Formula & Case & Functional & Remark & Zn 2p core-level binding energy shift relative to the Zn average in the defect-free film [eV] \\
\hline
amorphous multicomponent oxide with In, Ga and Zn cations in a mole ratio of 5:1:6 & Zn atom (neighbours O at 1.92, 1.94, 2.00 and 2.03 Å; nearest metal Zn at 3.05 Å), melt-quench model no. 5, without defects & LAK ΔSCF on r²SCAN geometries & not checked against measurements; a learned potential made the glass & -0.43 \\